Y2CoNiIn4 (Amm2); optB88-vdW (remark: doubtful: it includes the strain energy of another functional's geometry); ΔH_mix relative to YNiIn2 (Cmcm) and YCoIn2 (Cmcm) -0.881 meV per atom